formula	method	result
tetragonal Sn(110) grown on cubic TiN(100), coincidence cell 2	r2SCAN+rVV10	work of separation 1.06 J/m²; shortest distance across 2.97 Å; contact potential 1.69 eV
tetragonal RbAlF4(100)/cubic CdTe(110) interface	r2SCAN+rVV10 with HSE06 band edges	valence offset (film less substrate) -4.84 eV; conduction offset (film less substrate) 3.53 eV